Calculated properties

compound & symmetry & system & functional & remark & result \\
\hline
TiRuO4 & P21/c & (001) surface, 7.3 Å film & DFT (PBEsol) & - & average DOS within approximately ±0.2 eV of the Fermi level 0.539 states/eV per atom \\
monoclinic PtSnTe$_{4}$ & P2/m & - & SG4 & - & average volume per atom 26.5 Å3/atom \\
orthorhombic Ni$_{2}$Ti$_{2}$GeSi(0 1 0) surface & Pmc2$_{1}$ & slab thickness = 14.0 Å & BEEF-vdW & doubtful: it includes the strain energy of another functional's geometry & specific surface energy 2.25 J m-2 \\
cubic NH$_{4}$At(1 1 0) surface & P$\bar{4}$3m & slab thickness = 12.3 Å & SG4 & doubtful: it includes the strain energy of another functional's geometry & specific surface energy 0.12 J m-2 \\
tetragonal In$_{4}$AgAu & P4/mmm & - & PET-MAD-S 1.6 (machine-learned potential) & - & average volume per atom 24.0 Å3/atom \\
rhombohedral HfMgN$_{2}$ & R$\bar{3}$m & silicon-on-nitrogen substitution, 1/14 substitution & PBE0 & doubtful: a hybrid seldom loses a moment, so this one has probably kept a false state from its start & theoretical largest eigenvalue gap in the neighborhood of the Fermi level 0.867 eV; theoretical occupied-unoccupied gap 0.000 eV; net spin magnetic moment per cell 0.000 μ_B; maximum atom-resolved spin moment 0.000 μ_B \\
trigonal Zn$_{3}$NiRh$_{2}$ & P$\bar{3}$m1 & - & r²SCAN+rVV10 & - & average DOS within approximately ±0.4 eV of the Fermi level 0.462 states/eV per atom \\
cubic SnTi$_{3}$ & Pm$\bar{3}$m & barium-on-titanium substitution, 1/24 substitution & DFT (PBEsol) & - & unit-cell parameter a 4.157 angstrom; average distance from the impurity site to the 12 nearest atoms 3.064 angstrom; per-atom volume change ΔV/V$_{0}$ 3.232 % \\
CaTiF5 & C2/c & Pb substituting for Ti, 25% Pb & LDA+U & - & net spin magnetic moment per cell 2 μ_B; maximum atom-resolved spin moment 0.895 μ_B \\
orthorhombic SnWS$_{4}$ & Pmmn & ultrathin sheet, 2 ML & optB86b-vdW & - & work function φ 6.05 eV \\
CuAlF6 & R-3 & (11-20) surface, 4.8 Å film & PBEsol+DMFT & - & maximum dynamically screened moment of a d shell in the paramagnetic state 1.813 μ_B; maximum equal-time d-shell moment 1.855 μ_B \\
tetragonal NiCaSi$_{3}$ & I4mm & - & PET-OMat-S (machine-learned potential) & - & K$_{0}$ 94 GPa \\